DFT results

Calculations on La₂YIn₃Se₆ (C2/m) with PBEsol yield a formation energy of -1.30 eV atom⁻¹.